Computed values

* L10 VIr [P4/mmm], +5.4% shear strain between [110] and [001]: PBEsol+D3(BJ)-ATM wavenumber of the lowest-lying optical phonon at the Brillouin zone centre (negative if imaginary) 168.1 cm⁻¹
* Al5Ru [P-62m, no. 189]: HISS compression modulus 140 GPa
* CuNb3 [Cmmm, no. 65]: rev-vdW-DF2 computed band gap 0.0 eV
* Cd4Mo [Im-3m, no. 229]: r2SCAN (remark: without LO-TO splitting) highest-frequency Γ mode without LO–TO splitting 215 cm⁻¹